DFT results

Compound	Symmetry	Case	Theory	Atomic volume [Å^3/atom]
Ni5Al3	Cmmm	+2% biaxial strain in the (100) plane	PBEsol	11.4